reaction cyclo[C(CH2CH3)CH(O)CHCHCHCH]* → PhEt* + O* on Ru(10-15), PhEt: ethylbenzene; rev-vdW-DF2; C-O distance in the transition state (breaking bond) 1.74 Å; magnitude of the transition state's imaginary frequency (rigid slab) 334 cm-1; net Bader charge on the adsorbate in the transition state -0.88 e; zero-point correction to the forward barrier -0.02 eV